{"compound": "Ir2Cu3Al3", "space_group": "#156", "system": "neutral vacancy on the Al sublattice (9-fold site), 32-atom cell", "method": "GGA-PBEsol", "density of states within about 0.4 eV of the Fermi level [states/eV per atom]": 0.363}
{"compound": "La2Pd4Ga3Si", "space_group": "#21", "system": "substitutional Zn impurity at the Ga site (4-fold site), 1 in 9", "method": "HSE", "density of states within about 0.4 eV of the Fermi level [states/eV per atom]": 0.449}
{"compound": "V15SiAl8C8", "space_group": "P3m1", "method": "GGA-PBEsol", "density of states within about 0.4 eV of the Fermi level [states/eV per atom]": 0.533}
{"compound": "Sr3PtPd8", "space_group": "#12", "system": "neutral Pt-on-Pd antisite defect (6-fold site), 36-atom cell", "method": "r²SCAN", "density of states within about 0.4 eV of the Fermi level [states/eV per atom]": 0.600}
{"compound": "MnPt4Pd3", "space_group": "#139", "method": "vdW-DF-C09", "density of states within about 0.4 eV of the Fermi level [states/eV per atom]": 1.216, "spin polarisation near the Fermi level [%]": 16.09, "largest spin moment on one atom [μB]": 3.823}
{"compound": "TiPt2S2Se4", "space_group": "P-3m1", "system": "neutral Ti vacancy, 36-atom cell", "method": "HSE06+D3(BJ)", "remark": "doubtful: the average over energy may be far from the value at the Fermi level itself, and can even change the other way", "density of states within about 0.4 eV of the Fermi level [states/eV per atom]": 0.294}
{"compound": "La2PdZn4Ga3", "space_group": "P-4m2", "system": "neutral La vacancy, 30-atom cell", "method": "r²SCAN", "density of states within about 0.4 eV of the Fermi level [states/eV per atom]": 0.399}
{"compound": "YRh4Ga6", "space_group": "#187", "system": "substitutional Co impurity at the Rh site (10-fold site), 1 in 12", "method": "r2SCAN+rVV10", "density of states within about 0.4 eV of the Fermi level [states/eV per atom]": 0.379}
{"compound": "Y8AsP3Te4", "space_group": "R-3m", "system": "La substituting for Y (next to 1 As, 2 P and 3 Te), 1 in 16", "method": "HSE", "density of states within about 0.4 eV of the Fermi level [states/eV per atom]": 0.305}
{"compound": "Tl2Fe3S4", "space_group": "#72", "method": "DFT-LDA", "density of states within about 0.4 eV of the Fermi level [states/eV per atom]": 0.724}
{"compound": "ScMn3Ni8", "space_group": "#156", "system": "substitutional Zn impurity at the Ni site (site 1 of 4), 1 in 24", "method": "r²SCAN", "density of states within about 0.4 eV of the Fermi level [states/eV per atom]": 0.774, "spin polarisation near the Fermi level [%]": -47.23, "net spin moment of the cell [μB]": 46.53, "largest spin moment on one atom [μB]": 4.023}
{"compound": "Ba5Al5Sn", "space_group": "#187", "system": "substitutional Hg impurity at the Al site (4-fold site), 1 in 20", "method": "r2SCAN+D3(BJ)-ATM", "density of states within about 0.4 eV of the Fermi level [states/eV per atom]": 0.359}
{"compound": "Ta7GeCo4", "space_group": "#8", "system": "middle pair", "method": "r2SCAN+SOC", "remark": "doubtful: the average over energy may be far from the value at the Fermi level itself, and can even change the other way", "density of states within about 0.4 eV of the Fermi level [states/eV per atom]": 0.837}
{"compound": "Mo3VS4Te4", "space_group": "#6", "system": "substitutional I impurity at the Te site (site 3 of 4), 1 in 8", "method": "HSE06+D3(BJ)", "density of states within about 0.4 eV of the Fermi level [states/eV per atom]": 0.211}
{"compound": "ordered CaPt2Sn0.5Si1.5", "space_group": "#115", "system": "neutral vacancy on the Si sublattice (4-fold site), 30-atom cell", "method": "BLYP", "density of states within about 0.4 eV of the Fermi level [states/eV per atom]": 0.451}
{"compound": "SrIrGe3", "space_group": "#107", "method": "BEEF-vdW", "density of states within about 0.4 eV of the Fermi level [states/eV per atom]": 0.366}
{"compound": "Ta2CrRu", "space_group": "#225", "method": "TM", "density of states within about 0.4 eV of the Fermi level [states/eV per atom]": 0.362}
{"compound": "ZrPdAg", "space_group": "#129", "system": "substitutional W impurity at the Zr site, 1 in 8", "method": "DFT-LDA", "density of states within about 0.4 eV of the Fermi level [states/eV per atom]": 0.510}
{"compound": "Ru2Co5Cu5", "space_group": "#156", "system": "substitutional Au impurity at the Co site (site 5 of 5), 6.67% Au", "method": "GGA-PBEsol", "density of states within about 0.4 eV of the Fermi level [states/eV per atom]": 0.871, "spin polarisation near the Fermi level [%]": -21.66, "net spin moment of the cell [μB]": 19.59, "largest spin moment on one atom [μB]": 1.687}
{"compound": "TiMo3", "space_group": "#225", "method": "r²SCAN", "density of states within about 0.4 eV of the Fermi level [states/eV per atom]": 0.792}
{"compound": "Ba2PdAg3Ga4", "space_group": "#115", "method": "r2SCAN+SOC", "density of states within about 0.4 eV of the Fermi level [states/eV per atom]": 0.537}
{"compound": "Ge2SbS3", "space_group": "#2", "system": "neutral vacancy on the S sublattice (next to 1 Ge and 2 Sb), 36-atom cell", "method": "DFT-LDA", "density of states within about 0.4 eV of the Fermi level [states/eV per atom]": 0.220}
{"compound": "Rh2PdSn", "space_group": "I4/mmm", "system": "neutral Rh vacancy, 32-atom cell", "method": "GGA-PBEsol", "density of states within about 0.4 eV of the Fermi level [states/eV per atom]": 1.047}
{"compound": "MgZrCo4", "space_group": "F-43m", "method": "SCAN+rVV10", "density of states within about 0.4 eV of the Fermi level [states/eV per atom]": 0.856, "spin polarisation near the Fermi level [%]": -42.65, "largest spin moment on one atom [μB]": 1.385}